First-principles data

| compound | space group | theory | result |
|---|---|---|---|
| C12H12N2O3 | P-1 | r²SCAN+rVV10 | shortest H–N bond length 1.02 Å; shortest C–H bond length 1.08 Å; shortest O–N bond length 1.23 Å; shortest C–O bond length 1.25 Å; shortest C–N bond length 1.35 Å |
| iridium disulfide | C2/m | r2SCAN | absorption cross section per unit volume of a small sphere in water from 400 to 700 nm 7.6 μm²/μm³; absorption cross section per unit volume of a small sphere in water from 700 to 1350 nm 3.6 μm²/μm³ |
| CoFe(PO4)2 | P1 | r²SCAN+U | K_0 137 GPa |
| Ba2AlSnSe5 | Cmc21 | r²SCAN+rVV10 | shortest Al–Se bond length 2.35 Å; shortest Sn–Se bond length 2.66 Å; shortest Ba–Se bond length 3.22 Å |